First-principles data

Al(dmap)(CH3)2 adsorbed on Al-terminated NiAl(100) (dmap: 1-dimethylamino-2-propoxide) was studied in optB88-vdW//rev-vdW-DF2 (remark: the same calculation in rev-vdW-DF2 missed its lab check on binding energies; some starts fell apart, so it may be short-lived), where its harmonic free energy of adsorption at 10 Pa (200 °C) equals -0.79 eV, its harmonic free energy of adsorption at 10 Pa (300 °C) equals -0.48 eV and its harmonic free energy of adsorption at 10 Pa (400 °C) equals -0.17 eV.